crystal	system	functional	remark	core-level I 3d5/2 binding-energy shift (relative to I bonded to Si in gaseous SiI4) [eV]	initial-state part of the I 3d5/2 shift (relative to I bonded to Si in gaseous SiI4) [eV]	final-state (screening) part of the I 3d5/2 shift (relative to I bonded to Si in gaseous SiI4) [eV]
amorphous HfO2 bearing 6.7 OH groups per square nanometer	I atom (in I3Si; bonded to Si; one of 3 alike) of reacted SiI4 (split into I3Si (on O) and I (on Hf)), coverage 0.84 per nm²	r2SCAN ΔSCF on r2SCAN+rVV10 geometries	not checked against measurements; one small patch, and a learned potential made the glass; other products may be lower	-1.74	-0.72	-1.02